{"formula": "Cu2Sb2Se5", "sg": "#164", "xc": "r²SCAN+rVV10", "remark": "doubtful", "density of states within about 0.2 eV of the Fermi energy [states/eV per atom]": 0.574}